[r2SCAN] Pt₃AgP (space group #12): elastic stiffness constant C44 = 19.5 GPa, elastic stiffness constant C55 = 44.1 GPa, elastic stiffness constant C66 = 2.9 GPa, elastic stiffness constant C15 = -4.1 GPa, elastic stiffness constant C25 = 26.6 GPa, elastic stiffness constant C35 = 4.8 GPa
[r2SCAN] CaMg2Rh (space group Pnma): elastic stiffness constant C44 = 28.1 GPa, elastic stiffness constant C55 = 23.1 GPa, elastic stiffness constant C66 = 37.1 GPa
[r2SCAN+rVV10] Sr₃AgN (space group #221): elastic stiffness constant C11 = 85.9 GPa, elastic stiffness constant C12 = 20.2 GPa, elastic stiffness constant C44 = 18.9 GPa
[r2SCAN] Sr(N3)2 (space group Fddd): elastic stiffness constant C11 = 87.2 GPa, elastic stiffness constant C12 = 46.2 GPa, elastic stiffness constant C13 = 24.0 GPa, elastic stiffness constant C22 = 82.3 GPa, elastic stiffness constant C23 = 28.6 GPa, elastic stiffness constant C33 = 45.3 GPa
[r2SCAN] La₂Mg₄CoCu (space group #38): elastic stiffness constant C11 = 62.2 GPa, elastic stiffness constant C12 = 43.9 GPa, elastic stiffness constant C13 = 28.3 GPa, elastic stiffness constant C22 = 73.8 GPa, elastic stiffness constant C23 = 25.8 GPa, elastic stiffness constant C33 = 85.0 GPa
[r2SCAN] GaAl₁₄Ge (space group #38): elastic stiffness constant C44 = 27.3 GPa, elastic stiffness constant C55 = 22.0 GPa, elastic stiffness constant C66 = 22.3 GPa
[r2SCAN] CaP2O6 (space group P21/c): elastic stiffness constant C44 = 37.5 GPa, elastic stiffness constant C55 = 31.5 GPa, elastic stiffness constant C66 = 29.2 GPa, elastic stiffness constant C15 = 1.4 GPa, elastic stiffness constant C25 = -2.8 GPa, elastic stiffness constant C35 = 0.1 GPa
[r2SCAN] IrPd₅ (space group #65): elastic stiffness constant C44 = 93.4 GPa, elastic stiffness constant C55 = 94.3 GPa, elastic stiffness constant C66 = 89.1 GPa
[r2SCAN+rVV10] C₁₄H₁₄N₄O₆ (space group #2): elastic stiffness constant C45 = 6.6 GPa, elastic stiffness constant C46 = 4.1 GPa, elastic stiffness constant C56 = 6.9 GPa
[r2SCAN] wurtzite-stannite Cu₂ZnSiSe₄: elastic stiffness constant C11 = 112 GPa, elastic stiffness constant C12 = 53.0 GPa, elastic stiffness constant C13 = 40.1 GPa, elastic stiffness constant C22 = 112 GPa, elastic stiffness constant C23 = 41.3 GPa, elastic stiffness constant C33 = 144 GPa
[r2SCAN+rVV10] C₁₀H₇F₂N₃O (space group #2): elastic stiffness constant C44 = 7.4 GPa, elastic stiffness constant C55 = 9.5 GPa, elastic stiffness constant C66 = 6.8 GPa, elastic stiffness constant C14 = -0.6 GPa, elastic stiffness constant C15 = 2.9 GPa, elastic stiffness constant C16 = -1.0 GPa
[r2SCAN] Y₄PtSeS₂ (space group #10): elastic stiffness constant C11 = 129 GPa, elastic stiffness constant C12 = 43.2 GPa, elastic stiffness constant C13 = 59.4 GPa, elastic stiffness constant C22 = 144 GPa, elastic stiffness constant C23 = 61.6 GPa, elastic stiffness constant C33 = 120 GPa
[r2SCAN] ScAlO₃ (space group #11): elastic stiffness constant C11 = 241 GPa, elastic stiffness constant C12 = 96.7 GPa, elastic stiffness constant C13 = 114 GPa, elastic stiffness constant C22 = 279 GPa, elastic stiffness constant C23 = 123 GPa, elastic stiffness constant C33 = 258 GPa
[r2SCAN] Sc3PdGe3 (space group C2/m): elastic stiffness constant C44 = 67.0 GPa, elastic stiffness constant C55 = 56.4 GPa, elastic stiffness constant C66 = 65.8 GPa, elastic stiffness constant C15 = 3.3 GPa, elastic stiffness constant C25 = 3.1 GPa, elastic stiffness constant C35 = 2.6 GPa
[r2SCAN] MnCu₈Zn₂ (space group #2): elastic stiffness constant C24 = -20.6 GPa, elastic stiffness constant C25 = 14.8 GPa, elastic stiffness constant C26 = 5.4 GPa, elastic stiffness constant C34 = 18.7 GPa, elastic stiffness constant C35 = -21.5 GPa, elastic stiffness constant C36 = 21.6 GPa
[r2SCAN] Y₂InSn₂ (space group #127) (remark: elastically unstable): elastic stiffness constant C11 = 39.1 GPa, elastic stiffness constant C12 = 92.4 GPa, elastic stiffness constant C13 = 44.4 GPa, elastic stiffness constant C33 = 112 GPa, elastic stiffness constant C44 = 36.3 GPa, elastic stiffness constant C66 = 14.3 GPa